Simulation summary

Crystal	Space group	Case	Functional	Remark	Result
Sc<sub>2</sub>Zr<sub>2</sub>GeO<sub>6</sub>(BO<sub>3</sub>)<sub>2</sub>	C2	-	hybrid DFT (HSE06)	-	computed band gap 5.15 eV
Y<sub>2</sub>Si<sub>9</sub>O<sub>2</sub>	P-3m1	temperature: 300	Boltzmann equation in PET-MAD, on a structure that the potential relaxed and DFT didn't	-	orientationally averaged κ<sub>ph</sub> at T = 300 K from the BTE with MLIP force constants 21.07 W/mK; Tr(κ<sub>L</sub>)/3 of the isotope-pure crystal at 300 K from the phonon Boltzmann equation with an ML interatomic potential 22.22 W/mK; average fractional linewidth Γ/ω at T = 300 K from the phonon BTE with an ML potential 0.63 %; relative coherence contribution to the lattice thermal conductivity at 300 K (BTE, machine-learned potential) 2.87 %; 4ph share of the total scattering rate of heat-carrying phonons at 300 K (phonon BTE with an ML potential) 5.7 %; phonon mean free path at 50% cumulative lattice thermal conductivity at 300 K (BTE, machine-learning potential) 45.7 nm
Hf<sub>2</sub>(BO<sub>4</sub>)(PO<sub>4</sub>)	I-4m2	-	DFT (r2SCAN)	-	E<sub>form</sub> -3.14 eV/atom
Sn<sub>4</sub>O<sub>2</sub>IBrF<sub>2</sub>	Pmna	-	DFT (r2SCAN)	-	volume per atom 21.3 A^3/atom
Na2SnS3	C2/m	-	G0W0@r2SCAN	-	fast impact ionisation onset E<sub>onset</sub> for holes (G₀W₀) 3.4 eV; G_0W_0 lifetime τ<sub>e</sub> at E − E<sub>CBM</sub> = 15 eV 0.69 fs; computed G0W0 quasiparticle gap used in the ionisation rate calculation 3.00 eV
UNi2Si2	I4/mmm	-	r2SCAN, for the best-conducting or the mean polarisation	above a zero of ε1 at 0.63 eV that is too damped to count	lowest plasmon energy for the electric field along the most conductive direction or averaged over directions 17.44 eV
Ti<sub>2</sub>Co<sub>2</sub>SnTe	P-4m2	(113) face, ISPIN = 1	r2SCAN+rVV10	-	E<sub>surf</sub> 2.23 J/m²
GeSi7	P-43m	-	hybrid DFT (HSE06)	-	phonon thermal conductivity along a at 300 K from the BTE with HSE06 force constants 70.88 W/mK; HSE06 phonon thermal conductivity in the b direction at 300 K from Boltzmann transport theory 70.88 W/mK; HSE06 lattice thermal conductivity κ<sub>lat</sub> in the c direction at 300 K from the phonon Boltzmann equation 70.88 W/mK; HSE06 BTE mean free path Λ<sub>50</sub> at 50% thermal conductivity accumulation at 300 K 362.6 nm; direction-averaged LTC in the isotopically pure limit at 300 K (phonon BTE at the HSE06 level) 78.97 W/mK; four-phonon scattering fraction for heat-carrying phonons at 300 K (BTE, HSE06) 5.0 %